First-principles data

Q: What does PBEsol ΔSCF on r²SCAN+rVV10 geometries give for an F atom (bonded to N of the surface) of reacted SF6 (split into F3S (on N), F (on N) and 2 × F (on Ga)) on clean (10-10) surface of GaN (areal coverage of 1.01 per square nanometer) (remark: not checked against measurements; other products may be lower; less sure, as electrons probably drifted into a level that the hole pulls down)?
A: The core-level F 1s binding-energy shift (relative to F bonded to S in gaseous SF6) is -4.14 eV.

Q: What does HSE06 (relaxed in HSE06) give for an O vacancy in amorphous Ga-Zn oxide (Ga:Zn = 1:5) (150-atom sample no. 7) (remark: a learned potential made the glass; not checked against measurements; the RPA puts such levels lower in energy)?
A: The transition level below conduction band (+2/0, between each charge's most stable site) is -0.13 eV.

Task: estimate the PBEsol on HSE06 geometries result for Mg<sub>In</sub>-Ge<sub>In</sub> in c-In<sub>2</sub>O<sub>3</sub> (charge +1, spin 1/2, on the In site with 6 O at a mean 2.18 Å and the In site with 6 O at a mean 2.19 Å, about C1 symmetry, nucleus: In with 5 O at 2.09 to 2.19 Å, 2.6 Å from the atom with the most spin) (remark: a lower, rearranged state exists).
Answer: quadrupole coupling eQVzz/h of ¹¹⁵In -127 MHz and net spin on the atom (in its Voronoi cell) 0.000 electrons

Task: estimate the HSE06 on r²SCAN geometries result for an O atom (bonded to 2 In, 1 Ga and 1 Zn; 3.26 Å from the defect) at an O vacancy with one H 6.8 Å away (charge +1; as H on metal; the missing O was bonded to 2 In, 1 Ga and 1 Zn; the metals nearest to the vacant site are Zn at 1.9 Å, In at 1.9 Å, Ga at 2.3 Å, In at 2.5 Å and In at 3.4 Å) in amorphous multicomponent oxide with In, Ga and Zn cations in a mole ratio of 3:2:1 (remark: such values missed their lab check; a learned potential made the glass; includes a lasting rearrangement of the glass).
Answer: quadrupole coupling C_Q of ¹⁷O 4.96 MHz

Q: What does DFT (r2SCAN) give for an O atom (bonded to 2 Ga and 1 Zn; 3.89 Å from the defect) at an O vacancy with one H 3.6 Å away (charge -1; as H on metal; the missing O was bonded to 2 Ga and 1 Zn; the metals nearest to the vacant site are Ga at 1.5 Å, Ga at 1.6 Å, Zn at 2.1 Å, Ga at 3.2 Å and Ga at 3.2 Å) in amorphous gallium zinc oxide with an atomic Ga:Zn ratio of 2:1 (remark: such values missed their lab check; a learned potential made the glass; metals trap two of the electrons; includes a lasting rearrangement of the glass)?
A: The quadrupole coupling C_Q of ¹⁷O is 6.12 MHz and the field-gradient asymmetry η is 0.34.

Task: estimate the r²SCAN+rVV10 with HSE06 band edges result for the point defect Zr<sub>Pb</sub> in rocksalt PbSe (Fm-3m) (each chemical potential set to the energy per atom of the pure element) (remark: not checked against measurements).
Answer: formation energy with Fermi level in mid gap -2.34 eV and most stable charge with Fermi level in mid gap 2 e

Task: estimate the one-shot HSE06 on r²SCAN+rVV10 orbitals and geometries result for a substrate-free ultrathin film of anatase-type TiO<sub>2</sub> (parent space group I41/amd, (101) orientation, 6 cation layers) (2×1 surface cell, unpassivated surfaces, 2 N_O and 1 V_O per 39 Å² supercell, dopants in the next-to-outermost cation layer) (remark: not checked against measurements).
Answer: solution energy (taking up NH3 and giving off H2O) 2.411 eV per N

Q: What does DFT (r2SCAN) give for S diffusion along the [1-210] symmetric tilt boundary with a (20-21) boundary plane in hcp Ru (remark: this method missed its lab check)?
A: The migration barrier of the pair of substitutional S and a vacancy on Ru sites (along [1-210]) is 1.75 eV, the migration barrier of the pair of substitutional S and a vacancy on Ru sites (along [10-1-4]) is 3.44 eV, the migration barrier of the S interstitial or interstitialcy (along [1-210]) is 1.21 eV and the migration barrier of the S interstitial or interstitialcy (along [10-1-4]) is 3.32 eV.

Task: estimate the LAK on r²SCAN geometries result for an O atom (bonded to 2 Ga and 1 Zn; 3.04 Å from the defect) at an O vacancy holding two H (charge +2; as one H on metal and a hydroxyl; the missing O was bonded to 3 Ga; nearest metals Ga at 1.8 Å, Ga at 2.0 Å, Ga at 2.2 Å, Ga at 3.1 Å and Zn at 3.6 Å) in amorphous gallium zinc oxide with an atomic Ga:Zn ratio of 5:1 (remark: such values missed their lab check; a learned potential made the glass).
Answer: quadrupole coupling C_Q of ¹⁷O 5.63 MHz

Q: What does DFT (r2SCAN) give for V_O near the a-Al<sub>2</sub>O<sub>3</sub>/bixbyite-In<sub>2</sub>O<sub>3</sub>(001) interface (a-Al<sub>2</sub>O<sub>3</sub> side, 4.0 Å from interface 1, site with 3 Al nearest neighbors) (remark: one site in one model; includes a wider rearrangement of the stack; not converged with the cell's size; a lower structure may be missing; the same calculation in HSE06 missed its lab check)?
A: The effective correlation energy U (charge +1) is -0.93 eV.

Task: estimate the DFT (r2SCAN) result for V<sub>Ru</sub>-N<sub>i</sub> in Ru<sub>2</sub>Si (Pnma) (vacancy on the 4c Ru site whose nearest neighbor is Si at 2.44 Å, in a hole beside the vacant site) (remark: not checked against measurements).
Answer: formation energy relative to that of N's most stable site (extreme Ru-rich limit, where a native defect costs no energy) 1.00 eV, formation energy relative to that of N's most stable site (extreme Si-rich limit, where a native defect costs no energy) 0.31 eV and formation energy relative to that of N's most stable site (chemical potentials midway between their two extremes) 0.66 eV

Q: What does r²SCAN-D4//ωB97X-D3(BJ) give for Rh(OH)<sub>2</sub>F<sub>4</sub> + H<sub>2</sub>O → Rh(OH)<sub>3</sub>F<sub>3</sub> + HF (gas-phase protonolysis) (remark: the same calculation in ωB97M-V missed its lab check on activation energies)?
A: The activation enthalpy at 298 K (from separated reactants, quartet path) is 82.8 kJ/mol.

Task: estimate the rev-vdW-DF2 on r²SCAN+rVV10 geometries result for a single N atom on free-standing nanoporous graphene (one hexagon of six C atoms removed, 6 pore-edge atoms substituted by O) (remark: barely checked against measurements).
Answer: binding energy (at its deepest site, against the free atom, positive if bound) 3.31 eV

Q: What does LAK on r²SCAN geometries give for a Ga atom (bonded to 4 O; 3.77 Å from the defect) at an O vacancy (charge 0; the missing O was bonded to 1 Ga and 2 Zn; nearest metals Ga at 1.5 Å, Zn at 1.6 Å, Zn at 1.7 Å, Zn at 3.5 Å and Zn at 3.6 Å) in amorphous Ga-Zn oxide (Ga:Zn = 1:1) (remark: such values missed their lab check; a learned potential made the glass)?
A: The quadrupole coupling C_Q of ⁷¹Ga is -14.0 MHz.

Q: What does r²SCAN on r²SCAN+rVV10 geometries give for a C atom (in a molecule with no bond to the surface; bonded to O and 3 C; C-O 1.42 Å, C-C 1.53 Å) of intact adsorbed Hf(OtBu)4 on (0001) surface of β-Si<sub>3</sub>N<sub>4</sub> with NH<sub>2</sub> and NH coverages of 6.0 and 6.0 nm⁻² (areal coverage of 0.67 per square nanometer)?
A: The Bader charge of C (ground state) is 0.57 e, the Bader charge of C (with the core hole, counting its charge) is -0.52 e and the adsorbate's gain of Bader electrons with the core hole (which overstates the charge transfer) is 0.05.

Q: What does rev-vdW-DF2 give for an ordered monolayer of the phosphonic acid C6H7O3P (R-PO(OH)2 → RPO3H* + H*, R = phenyl, H* on a surface anion) on α-Al<sub>2</sub>O<sub>3</sub> (surface orientation (1-102), no adsorbates) (2.74 molecules/nm², 2 per cell) (remark: this kind of calculation missed its lab check; such changes were mostly too negative; protons moved, so the layer isn't quite the equation's product)?
A: The change in work function on coating (the step in the vacuum level, with no band bending) is -0.17 eV.

Task: estimate the binary-encounter-Bethe (BEB) theory on G0W0 levels//ωB97X-D3(BJ) result for gaseous SiF3(OSiH3) (name: trifluoro(siloxy)silane) (remark: not checked against measurements).
Answer: electron energy at the peak of the ionization cross section 96 eV

Task: estimate the hybrid DFT (HSE06) result for the point defect Ni<sub>i</sub> in Si<sub>2</sub>CN<sub>4</sub> (Aea2) (remark: a lower state may be missing; less sure for a partly filled d or f shell; the host's gap may be too narrow; this method missed its lab check).
Answer: transition level above valence band (+2/+1) 1.45 eV, transition level below conduction band (+2/+1) 4.34 eV, transition level above valence band (+1/0) 3.31 eV, transition level below conduction band (+1/0) 2.47 eV, transition level above valence band (0/-1) 4.08 eV and transition level below conduction band (0/-1) 1.70 eV

Q: What does r²SCAN+rVV10 give for monoclinic (P21/c) HfO2 with Y on 3.12% of the cation sites and V on 3.12% of the cation sites (stress-free, one quasi-random Hf30YVO64 cell)?
A: The mean Bader charge of Y is 2.23 e, the mean Bader charge of Hf is 2.72 e, the mean Bader charge of V is 2.34 e and the mean Bader charge of O is -1.35 e.

Q: What does DFT (r2SCAN) give for a Zn atom (neighbours O at 1.99, 2.00 and 2.03 Å; H at 1.61 Å; nearest metal Zn at 2.89 Å; 1.61 Å from the defect) at an O vacancy holding one H (charge -1; as H on metal; the missing O was bonded to 2 Ga and 2 Zn; nearest metals Zn at 1.8 Å, Zn at 2.2 Å, Ga at 2.7 Å, Ga at 3.1 Å and Ga at 3.4 Å) in amorphous multicomponent oxide with In, Ga and Zn cations in a mole ratio of 1:3:6 (remark: such values missed their lab check; a learned potential made the glass; it may ionize in a larger cell; metals trap two of the electrons, and in HSE06 such forms are almost never as stable as charge +1)?
A: The quadrupole coupling C_Q of ⁶⁷Zn is 33.5 MHz and the field-gradient asymmetry η is 0.46.

Q: What does LC-ωPBE-D3(BJ)/SMD//B3LYP-D4 give for the aqueous cleavage of the Si-O bond of Si(CH3)2-O in the ring Si(CH3)2O(SiH2O)3 (a cluster model of a low-k organosilicate) by HF2⁻ (3 further explicit waters, etchant at 1 mol/L, associative path) (remark: this method missed its lab check; the change with temperature is unreliable)?
A: The log10 of the Eyring rate per bond in s⁻¹ (80 °C, 1 mol/L of etchant) is -0.5.

Task: estimate the DFT (PBEsol) result for Mn 2-atom cluster supported on TiN(111) with a complete O layer occupying the next layer of N sites (prior to any reaction with the substrate) (remark: the same calculation in r2SCAN+rVV10 missed its lab check; an idealized termination).
Answer: energy of the heaped or upright form less the flat-lying form 1.08 eV

Task: estimate the RPBE//rev-vdW-DF2 result for the dissociation of SiH<sub>2</sub>I* into SiHI* and H* on the Si-terminated HfSi(210) surface (lattice parameters b < c < a) (remark: not checked against measurements).
Answer: reaction energy (each species adsorbed separately) 0.18 eV

Q: What does PBEsol ΔSCF on r²SCAN+rVV10 geometries give for a surface O atom (bonded to 2 Hf, and to Ta of the adsorbate; 1.0 Å below the adsorbate-free surface's top heavy atom) beside the adsorbed product of the step O-H* + Ta(NtBu)(NEt2)3 → O-Ta(NtBu)(NEt2)2* + HNEt2 on amorphous HfO2 with 6.7 OH per nm² (coverage 0.84 per nm²) (remark: its lab check passed, but had no case like this; one small patch, and a learned potential made the glass; the product may have lower forms)?
A: The core-level O 1s binding energy (from the vacuum level of the adsorbate-free surface, calibrated to one measured line) is 534.69 eV and the core-level O 1s binding-energy shift (relative to the substrate's own line) is 0.18 eV.

Q: What does PBEsol on rescaled r²SCAN geometries give for a suspended 1.2 nm diameter [100]-oriented nanowire of TaP (I4<sub>1</sub>md) (modeled as a periodic Ta<sub>12</sub>P<sub>12</sub> cell of 24 atoms) (remark: functionals differ widely on its moments; another spin state competes)?
A: The largest atomic magnetic moment is 0.19 μB, the lowest atomic magnetic moment (negative if opposed to the largest) is -0.04 μB and the net sum of the atomic magnetic moments (per 24-atom cell) is 0.46 μB.

Task: estimate the DFT (r2SCAN) result for an In atom (bonded to 6 O; 3.62 Å from the defect) at interstitial H (charge +1; as a hydroxyl; nearest metals In at 2.5 Å, In at 2.7 Å, In at 2.9 Å, In at 3.0 Å and In at 3.1 Å) in amorphous indium gallium oxide with an atomic In:Ga ratio of 3:1 (remark: such values missed their lab check, which had only other elements; a learned potential made the glass).
Answer: quadrupole coupling C_Q of ¹¹⁵In 157 MHz and field-gradient asymmetry η 0.75

Task: estimate the DFT (r2SCAN) result for an O atom (bonded to 4 In; 2.66 Å from the defect) at interstitial H (charge -1; as a hydroxyl; nearest metals In at 2.5 Å, In at 2.7 Å, In at 2.7 Å, In at 2.7 Å and In at 2.8 Å) in amorphous indium gallium oxide with an atomic In:Ga ratio of 2:1 (remark: such values missed their lab check; a learned potential made the glass; metals trap two of the electrons, and in HSE06 such forms are almost never as stable as charge +1; includes a lasting rearrangement of the glass; the sign means little, as η is near 1).
Answer: quadrupole coupling C_Q of ¹⁷O -2.40 MHz and field-gradient asymmetry η 0.98

Task: estimate the DFT (r2SCAN) result for substitutional Mn on a Si site at the C54 TiSi<sub>2</sub>(001)/N-terminated wurtzite AlN(000-1) coincidence interface (substituting for Si 2.8 Å from the interface plane, 1 solute per 0.79 nm², 4:9 surface-cell match, 0.1° rotation, AlN strained 2.5% and 1.9%, a < b < c setting) (remark: not checked against measurements; an idealized interface, with no sites tried inside the AlN).
Answer: segregation energy from a substitutional site in bulk TiSi2 (negative if bound) -1.72 eV

Q: What does r²SCAN+rVV10 give for a 6-atom Co cluster on bare CoSi2(111), ending in a Si-Co-Si trilayer (most stable 3D or vertical isomer)?
A: The shortest Co-Co distance within the cluster is 2.24 Å, the shortest distance to a surface Si atom is 2.21 Å, the net Bader charge on the cluster is -0.50 e, the net Hirshfeld spin moment on the cluster is 9.5 μB and the adhesion energy against the free cluster frozen in this shape (positive if bound) is 15.31 eV.

Q: What does HSE06 ΔSCF on r²SCAN geometries give for O<sub>i</sub>-Hf<sub>Ga</sub> in monoclinic Ga<sub>2</sub>O<sub>3</sub> (charge -1, on the Ga site with 6 O at 1.94 to 2.07 Å, atom: O with 2 Ga at 1.91 to 1.92 Å, 1 Hf at 2.04 Å and 4 O at 2.28 to 2.47 Å, part of the defect) (remark: such values missed their lab check)?
A: The core-level O 1s binding-energy shift (relative to the mean over O's sites in the perfect crystal) is -2.24 eV.

Task: estimate the LAK with a full core hole on r²SCAN geometries result for an O atom (neighbours Zn at 1.94 Å (which has 4 O), Zn at 1.97 Å (4 O), Zn at 2.00 Å (4 O), In at 2.19 Å (4 O); 3.15 Å from the defect) at an O vacancy (charge 0; the missing O was bonded to 1 In and 3 Zn; nearest metals Zn at 1.6 Å, In at 1.6 Å, Zn at 2.2 Å, Zn at 2.8 Å and In at 3.3 Å) in amorphous In-Zn oxide (In:Zn = 1:2) (1 eV broadening, energy scale calibrated to ZnO's measured peak) (remark: not checked against measurements; a learned potential made the glass; it may ionize in a larger cell).
Answer: peak cross-section of the O K-edge absorption (1st of 3 peaks) 0.98 Mb, peak cross-section of the O K-edge absorption (2nd of 3 peaks) 0.77 Mb and peak cross-section of the O K-edge absorption (3rd of 3 peaks) 0.78 Mb

Q: What does r²SCAN+rVV10 give for a parallel bilayer of CdI2-type ZnBr2 on SnS2 with its upper layer shifted 1/6 of the cell's long diagonal from AbC CaB stacking (lateral sites named A, B, C from below, anions in upper case, cations in lower case, layers strained to a common in-plane lattice, AbC AbC at 1/3) (remark: not checked against measurements)?
A: The energy relative to AbC AbC stacking is 37.89 meV per unit cell, the interlayer spacing between the facing atomic planes is 3.552 Å and the electrostatic potential step (vacuum above minus below) is 45.6 mV.